Simulation summary

According to vdW-DF-C09, GaAlIn2Te4 [P3m1, #156] has a mixing energy relative to InGaTe2 and InAlTe2 in the P-6m2 structure of -3.611 meV atom⁻¹.